formula	space group	theory	result
rhombohedral K$_2$NaVF$_6$	No. 166	r2SCAN+U	mean atoms-in-molecules (AIM) basin volume for K 19.0 Å3; mean atoms-in-molecules (AIM) basin volume for Na 7.3 Å3; mean atoms-in-molecules (AIM) basin volume for V 7.6 Å3; mean atoms-in-molecules (AIM) basin volume for F 15.0 Å3
hexagonal Rb$_3$Ti$_3$P$_7$S$_{25}$	No. 173	r2SCAN+rVV10	mean atoms-in-molecules (AIM) basin volume for Rb 29.9 Å3; mean atoms-in-molecules (AIM) basin volume for Ti 8.9 Å3; mean atoms-in-molecules (AIM) basin volume for P 10.1 Å3; mean atoms-in-molecules (AIM) basin volume for S 30.9 Å3
tetragonal MoFe$_2$ZnN	No. 123	DFT (r2SCAN)	mean atoms-in-molecules (AIM) basin volume for Mo 14.7 Å3; mean atoms-in-molecules (AIM) basin volume for Fe 11.3 Å3; mean atoms-in-molecules (AIM) basin volume for Zn 13.9 Å3; mean atoms-in-molecules (AIM) basin volume for N 8.4 Å3
orthorhombic W$_2$NiIr	No. 25	DFT (r2SCAN)	mean atoms-in-molecules (AIM) basin volume for W 13.9 Å3; mean atoms-in-molecules (AIM) basin volume for Ni 11.7 Å3; mean atoms-in-molecules (AIM) basin volume for Ir 16.9 Å3
Hf3CuGa3	C2/m	DFT (r2SCAN)	mean atoms-in-molecules (AIM) basin volume for Hf 15.8 Å3; mean atoms-in-molecules (AIM) basin volume for Cu 15.6 Å3; mean atoms-in-molecules (AIM) basin volume for Ga 19.5 Å3
monoclinic Cs$_4$SnO$_4$	No. 14	r2SCAN+rVV10	mean atoms-in-molecules (AIM) basin volume for Cs 34.5 Å3; mean atoms-in-molecules (AIM) basin volume for Sn 14.1 Å3; mean atoms-in-molecules (AIM) basin volume for O 18.7 Å3
tetragonal BaY$_4$Au$_5$	No. 123	DFT (r2SCAN)	mean atoms-in-molecules (AIM) basin volume for Ba 26.6 Å3; mean atoms-in-molecules (AIM) basin volume for Y 15.6 Å3; mean atoms-in-molecules (AIM) basin volume for Au 31.1 Å3
SrZnSn	P63/mmc	DFT (r2SCAN)	mean atoms-in-molecules (AIM) basin volume for Sr 21.1 Å3; mean atoms-in-molecules (AIM) basin volume for Zn 23.4 Å3; mean atoms-in-molecules (AIM) basin volume for Sn 40.2 Å3
orthorhombic Hf$_2$Rh$_5$Al	No. 55	DFT (r2SCAN)	mean atoms-in-molecules (AIM) basin volume for Hf 11.8 Å3; mean atoms-in-molecules (AIM) basin volume for Rh 18.2 Å3; mean atoms-in-molecules (AIM) basin volume for Al 6.1 Å3
monoclinic BiInBr$_4$	No. 15	r2SCAN+rVV10	mean atoms-in-molecules (AIM) basin volume for Bi 22.1 Å3; mean atoms-in-molecules (AIM) basin volume for In 31.7 Å3; mean atoms-in-molecules (AIM) basin volume for Br 38.6 Å3
TaCo4Zn	F-43m	DFT (r2SCAN)	mean atoms-in-molecules (AIM) basin volume for Ta 14.2 Å3; mean atoms-in-molecules (AIM) basin volume for Co 11.8 Å3; mean atoms-in-molecules (AIM) basin volume for Zn 12.1 Å3
monoclinic NaBaAsS$_3$	No. 14	r2SCAN+rVV10	mean atoms-in-molecules (AIM) basin volume for Na 10.1 Å3; mean atoms-in-molecules (AIM) basin volume for Ba 26.5 Å3; mean atoms-in-molecules (AIM) basin volume for As 21.2 Å3; mean atoms-in-molecules (AIM) basin volume for S 32.5 Å3
orthorhombic Ba$_2$HfF$_8$	No. 62	DFT (r2SCAN)	mean atoms-in-molecules (AIM) basin volume for Ba 22.8 Å3; mean atoms-in-molecules (AIM) basin volume for Hf 9.2 Å3; mean atoms-in-molecules (AIM) basin volume for F 13.3 Å3
orthorhombic IrSbTe	No. 29	DFT (r2SCAN)	mean atoms-in-molecules (AIM) basin volume for Ir 21.2 Å3; mean atoms-in-molecules (AIM) basin volume for Sb 21.4 Å3; mean atoms-in-molecules (AIM) basin volume for Te 24.4 Å3
HfNb2Zn	P4/mmm	DFT (r2SCAN)	mean atoms-in-molecules (AIM) basin volume for Hf 15.7 Å3; mean atoms-in-molecules (AIM) basin volume for Nb 19.0 Å3; mean atoms-in-molecules (AIM) basin volume for Zn 17.8 Å3
hexagonal ZrNiAuAl	No. 187	DFT (r2SCAN)	mean atoms-in-molecules (AIM) basin volume for Zr 13.8 Å3; mean atoms-in-molecules (AIM) basin volume for Ni 17.8 Å3; mean atoms-in-molecules (AIM) basin volume for Au 25.6 Å3; mean atoms-in-molecules (AIM) basin volume for Al 8.5 Å3
hexagonal NbFeGe	No. 189	DFT (r2SCAN)	mean atoms-in-molecules (AIM) basin volume for Nb 14.5 Å3; mean atoms-in-molecules (AIM) basin volume for Fe 12.6 Å3; mean atoms-in-molecules (AIM) basin volume for Ge 16.9 Å3
Ca8NiAu2	C2/m	DFT (r2SCAN)	mean atoms-in-molecules (AIM) basin volume for Ca 21.7 Å3; mean atoms-in-molecules (AIM) basin volume for Ni 66.7 Å3; mean atoms-in-molecules (AIM) basin volume for Au 64.3 Å3
monoclinic Ca$_2$Ru$_2$CAs$_2$	No. 12	DFT (r2SCAN)	mean atoms-in-molecules (AIM) basin volume for Ca 13.5 Å3; mean atoms-in-molecules (AIM) basin volume for Ru 18.8 Å3; mean atoms-in-molecules (AIM) basin volume for C 13.8 Å3; mean atoms-in-molecules (AIM) basin volume for As 25.1 Å3
orthorhombic Ca$_2$RhO$_3$	No. 71	DFT (r2SCAN)	mean atoms-in-molecules (AIM) basin volume for Ca 11.5 Å3; mean atoms-in-molecules (AIM) basin volume for Rh 15.6 Å3; mean atoms-in-molecules (AIM) basin volume for O 13.0 Å3
orthorhombic K$_2$HgS$_2$	No. 57	r2SCAN+rVV10	mean atoms-in-molecules (AIM) basin volume for K 21.6 Å3; mean atoms-in-molecules (AIM) basin volume for Hg 30.5 Å3; mean atoms-in-molecules (AIM) basin volume for S 35.9 Å3
hexagonal HfNb$_3$S$_6$	No. 182	DFT (r2SCAN)	mean atoms-in-molecules (AIM) basin volume for Hf 13.3 Å3; mean atoms-in-molecules (AIM) basin volume for Nb 13.5 Å3; mean atoms-in-molecules (AIM) basin volume for S 22.4 Å3
BaSr2Pt2	P4/mbm	DFT (r2SCAN)	mean atoms-in-molecules (AIM) basin volume for Ba 34.4 Å3; mean atoms-in-molecules (AIM) basin volume for Sr 21.1 Å3; mean atoms-in-molecules (AIM) basin volume for Pt 36.8 Å3
In2Te2S	I41md	r2SCAN+rVV10	mean atoms-in-molecules (AIM) basin volume for In 23.4 Å3; mean atoms-in-molecules (AIM) basin volume for Te 45.7 Å3; mean atoms-in-molecules (AIM) basin volume for S 42.6 Å3